First-principles data

With r2SCAN+rVV10, we obtain for the band of the bend of OH bonded to Si (mixed with the Si-O stretch of OH bonded to Si; the lower in wavenumber of 2 such; one mode per cell) at the reacting site before the step O-HfCl3* + iPrOH → O-HfCl2(OiPr)* + HCl (earlier: HfCl4 binds at O-H and loses Cl as HCl) on α-cristobalite SiO2(101) with 4.9 single silanols per nm² (1.6 nm² cell) (remark: such values missed their lab check in r2SCAN+rVV10) a harmonic wavenumber of 874 cm-1.